| Compound | Space group | Functional | Result |
|---|---|---|---|
| Ga2Se5 | No. 5 | r2SCAN+rVV10 | calculated energy band gap 1.5 eV |
| Rb2NaBi | No. 194 | DFT-HSE06 | calculated minimum direct energy gap 0.37 eV |